BaNbRhO6 (P312), (11-20) facet, thickness t = 7.9 Å by HISS -> calculated band gap Eg 2.2 eV
In2AlAs3 (Imm2), (010) facet, thickness t = 6.3 Å by HSE06@PBE -> calculated band gap Eg 1.1 eV
Ba3Si2As4 (C2/c), (001) facet, thickness t = 6.5 Å by hybrid DFT (HSE06) -> calculated band gap Eg 1.4 eV
TiTa2W2Mo4 (C2/m), (100) surface, 12.8 Å film by vdW-DF -> calculated band gap Eg 0.0 eV